Within HSE06 hybrid DFT, Mo6InSe8 Chevrel phase (r2SCAN lattice parameters and atomic positions) is found to have a ballistic-limit conductance per cross-sectional area, current crossing the (0001) plane of 0.180 ×10¹⁵ S/m², a ballistic-limit conductance per cross-sectional area, current crossing the (10-10) plane of 0.167 ×10¹⁵ S/m², a ballistic-limit conductance per cross-sectional area, current crossing the (11-20) plane of 0.168 ×10¹⁵ S/m² and a ballistic-limit conductance per cross-sectional area, current crossing the (10-11) plane of 0.173 ×10¹⁵ S/m².
LaPt2Si2 (lanthanum platinum silicide) [P4/nmm] (r2SCAN lattice parameters and atomic positions) was studied in HSE06 hybrid DFT, where its ballistic-limit conductance per cross-sectional area, current crossing the (001) plane equals 0.291 ×10¹⁵ S/m², its ballistic-limit conductance per cross-sectional area, current crossing the (100) plane equals 0.674 ×10¹⁵ S/m², its ballistic-limit conductance per cross-sectional area, current crossing the (110) plane equals 0.661 ×10¹⁵ S/m², its ballistic-limit conductance per cross-sectional area, current crossing the (101) plane equals 0.630 ×10¹⁵ S/m² and its ballistic-limit conductance per cross-sectional area, current crossing the (111) plane equals 0.637 ×10¹⁵ S/m².